DFT results

- monoclinic ZrO2 (P21/c), Sc on Zr's site next to interstitial H, charge -1, spin 1/2, about C1 symmetry, nucleus: H with 1 O at 0.98 Å and 1 Sc at 2.27 Å, part of the defect, 2.6 Å from the atom with the most spin: hybrid DFT (HSE06) (remark: this charge is never the stable one) principal ¹H hyperfine value (smallest in size) -0.55 MHz, principal ¹H hyperfine value (middle in size) 3.03 MHz, principal ¹H hyperfine value (largest in size) -9.42 MHz